tetragonal Rb$_2$PbSnF$_6$ [P4/mmm, No. 123] by SevenNet-0 (machine-learned potential) -> lowest optical phonon at the zone centre (negative if imaginary) -162.3 cm⁻¹
Ge4N4OS [Cm] by MACE-MPA-0 (machine-learned potential) -> lowest optical phonon at the zone centre (negative if imaginary) 89.79 cm⁻¹
orthorhombic CsTlClF$_2$ [Imm2, No. 44] by PBE -> lowest optical phonon at the zone centre (negative if imaginary) -37.87 cm⁻¹
hexagonal InAlO$_3$ [P6$_3$/mmc, No. 194], +1% [0001] uniaxial strain by PBEsol -> lowest optical phonon at the zone centre (negative if imaginary) 89.94 cm⁻¹, mean electronic relative permittivity 3.965, long-wavelength refractive index (mean over directions) 1.991, birefringence (extraordinary less ordinary index) -0.048
ZrTa4C5 [R-3m] by PET-MAD-S 1.6 (machine-learned potential) -> lowest optical phonon at the zone centre (negative if imaginary) 74.67 cm⁻¹
ReO3-type WO$_3$, +0.5% (001) biaxial strain by PET-OMAD-S (machine-learned potential) -> lowest optical phonon at the zone centre (negative if imaginary) -220.4 cm⁻¹
monoclinic Ga$_6$P$_5$As [Cm, No. 8] by GFN1-xTB (tight binding) -> lowest optical phonon at the zone centre (negative if imaginary) 62.99 cm⁻¹
cubic AuYNa2F6 [Fm-3m, no. 225] by PET-MAD-S 1.6 (machine-learned potential) -> lowest optical phonon at the zone centre (negative if imaginary) -139.8 cm⁻¹
BN, two-dimensional crystal by LDA -> lowest optical phonon at the zone centre (negative if imaginary) 819.9 cm⁻¹
1T-PdTe$_2$ by PBE -> lowest optical phonon at the zone centre (negative if imaginary) 70.41 cm⁻¹
trigonal CdHgSTe [P3m1, No. 156], +0.5% [0001] uniaxial strain by SevenNet-0+D3(BJ) (machine-learned potential) -> lowest optical phonon at the zone centre (negative if imaginary) 22.38 cm⁻¹
orthorhombic TaSi$_4$C$_5$ [Imm2, No. 44] by MACE-MPA-0 (machine-learned potential) -> lowest optical phonon at the zone centre (negative if imaginary) 129.1 cm⁻¹
YSc2InN4 [P4mm], -2.25% biaxial strain in the (001) plane, other dimensions held by r2SCAN -> lowest optical phonon at the zone centre (negative if imaginary) 116.8 cm⁻¹
clinocervantite (SbO$_2$), +1.5% [100] uniaxial strain by PET-OMAD-S+D3(BJ) (machine-learned potential) -> lowest optical phonon at the zone centre (negative if imaginary) 77.78 cm⁻¹
orthorhombic Cr$_2$MoO$_9$ [Cmmm, No. 65] by SevenNet-l3i5 (machine-learned potential) -> lowest optical phonon at the zone centre (negative if imaginary) -497.6 cm⁻¹
trigonal HfTiSO [P3m1, No. 156], constrained to the HfZrSO lattice by SevenNet-0 (machine-learned potential) -> lowest optical phonon at the zone centre (negative if imaginary) 65.59 cm⁻¹